First-principles data

compound & space group & case & theory & remark & result \\
\hline
initially bare TiN(100), then modified (N replaced by 2 O: 11.2 per nm²) & - & recoil ejection of Ti from the surface, kick along the outward normal to the Ti atom, which has 5 Ti-O bonds to the surface and lies 0.44 Å below the highest atom, 0.71 nm² cell at 0 K & RPBE on r2SCAN geometries & not checked against measurements; the free atom's calculated spin isn't the real one's & frozen-geometry removal energy E_rem of neutral Ti 11.98 eV \\
β-Si3N4 (0001) with surface densities of 6.0 nm⁻² for NH2 and 6.0 nm⁻² for NH & - & C atom (in a molecule with no bond to the surface; bonded to 2 H, N and C; one of 4 alike) of intact adsorbed SiH2(NEt2)2, surface coverage 0.67 nm⁻² & r2SCAN ΔSCF on r2SCAN+rVV10 geometries & not checked against measurements & core-level C 1s binding-energy shift relative to C bonded to 2 H, N and C in gaseous SiH2(NEt2)2 -1.12 eV; initial-state part of the C 1s shift (relative to C bonded to 2 H, N and C in gaseous SiH2(NEt2)2) -0.14 eV; final-state (screening) part of the C 1s shift (relative to C bonded to 2 H, N and C in gaseous SiH2(NEt2)2) -0.98 eV \\
hexagonal La2O3 & No. 164 & nitrogen replacing oxygen, spin-polarized, total moment 0 μB at charge state +7 and 1 μB at charge state +6, not the lowest-energy structure but a metastable one at charge state +6 & HISS & it has rearranged away from the named sites; one charge is never the lowest (negative U); an unsure charge correction; such barriers missed their lab check, and real ones can be far lower & Marcus activation energy for electron capture by the defect in charge state +7 0.03 eV \\
interstitial H in the near-interface region of the Al2O3/As-terminated GaAs(001) system & - & 1.0 Å inside GaAs from interface 2 between its bottom As-terminated (001) surface and Al2O3, bound to 1 As in the +1 charge state and 1 As in the -1 state & DFT-HSE06 & one site in one model; this method missed its lab check & +1/-1 CTL relative to the GaAs VBM 1.00 eV; (+1/-1) charge transition level below the CBM of GaAs 0.25 eV; defect level (+1/-1) above EV of a-Al2O3 4.65 eV; trap level (+1/-1) below EC of a-Al2O3 0.79 eV \\